Calculated properties

amorphous InGaZnO4 with a low mass density of 5.53 g cm⁻³, O atom (neighbours Ga at 1.83 Å (which has 4 O), In at 2.09 Å (5 O), In at 2.19 Å (5 O)), no defects, quench #5, broadening = 1 eV, energy calibrated to expt. ZnO peak | r2SCAN with half a core hole (remark: such values missed their lab check; a learned potential made the glass) | O K-edge absorption onset at a cross section of 0.25 Mb 531.64 eV | intensity-weighted mean energy of the O K-edge absorption (528–548 eV) 538.76 eV | E_peak (O K-edge XAS, peak 1 of 3) 533.5 eV | hν at the 2nd of 3 O K-edge absorption maxima 537.8 eV | O K-edge absorption peak energy (3rd of 3 peaks) 544.9 eV